DFT results

| crystal | symmetry | system | theory | result |
|---|---|---|---|---|
| CoRh | No. 166 | - | PBEsol | cell length a 2.602 Å; lattice constant c 12.50 Å; density 11.00 g/cm³; mean nearest-neighbour (NN) spacing 2.569 Å; shortest interatomic distance 2.569 Å |
| CrTe(001) | No. 225 | 14.3 Å thick film | BLYP | average DOS within approximately ±0.2 eV of the Fermi level 0.524 states/eV per atom; DOS spin polarization near EF 96.12 %; maximum spin magnetic moment on a single atom 3.794 μ_B |
| FeAs2 | Pnnm | Co substituting for Fe, 1 in 8 | PBEsol | substitution energy E_sub -0.03 eV |
| NbTa2CN2 | No. 38 | - | r²SCAN | cell length a 2.920 Å; b 9.201 Å; lattice constant c 5.211 Å; density 11.74 g/cm³; mean nearest-neighbour (NN) spacing 2.099 Å; shortest interatomic distance 2.052 Å |